GaAl₃P₂As₂ (P1), Ti_{Al} (next to 1 As and 3 P), sublattice concentration 1/12
functional: DFT (PBE)
net magnetic moment of the simulation cell (spin only): 1 Bohr magnetons
maximum site-projected spin moment: 1.028 Bohr magnetons

Sb₂Te₃ (diantimony tritelluride), neutral Te_{Sb} in a sheet, 35-atom simulation cell
functional: hybrid DFT (HSE06)
remark: doubtful
net magnetic moment of the simulation cell (spin only): 1 Bohr magnetons

HfSi₅N₈ (Pm), Ga_{Si} (site 5 of 5), sublattice concentration 1/15
functional: DFT (r2SCAN)
remark: doubtful: the moment doesn't fit the electron count, so bands are partly filled on this k-mesh
net magnetic moment of the simulation cell (spin only): 0.758 Bohr magnetons
maximum site-projected spin moment: 0.192 Bohr magnetons

InGa2Al2N5 (Cm), neutral Ga vacancy (site 2 of 2), 30-atom cell
functional: DFT (PBEsol)
net magnetic moment of the simulation cell (spin only): 3 Bohr magnetons
maximum site-projected spin moment: 0.459 Bohr magnetons

K₂Se (dipotassium selenide) (I4/mmm), neutral Se_{K}, (001)-oriented, in-plane biaxial strain of +1.5%, supercell size 24 atoms
functional: DFT-LDA
net magnetic moment of the simulation cell (spin only): 1 Bohr magnetons
maximum site-projected spin moment: 0.445 Bohr magnetons

α-quartz SiO2 (P3221), N substituting for O, 16.7% N
functional: DFT-LDA
net magnetic moment of the simulation cell (spin only): 1 Bohr magnetons
maximum site-projected spin moment: 0.504 Bohr magnetons

ScZnInO₄ (Imma), neutral Zn_{Sc}, 28-atom simulation cell
functional: DFT (PBE)
remark: doubtful
net magnetic moment of the simulation cell (spin only): 1 Bohr magnetons

AlGaN₂ (P3m1), Ti_{Al} (site 3 of 3), x_Ti = 16.7%
functional: DFT (PBE)
remark: doubtful
net magnetic moment of the simulation cell (spin only): 0.241 Bohr magnetons
maximum site-projected spin moment: 0.134 Bohr magnetons